Calculated properties

HfSi (Pnma), Hf on Si's site by RPBE + dilute-defect thermodynamics (remark: not checked against measurements) -> Arrhenius formation energy at 300 °C at exact stoichiometry 4.87 eV, E_f^eff (300 °C, 0.2 at.% excess Hf) 0.87 eV, E_f^eff (300 °C, 0.2 at.% excess Si) 7.76 eV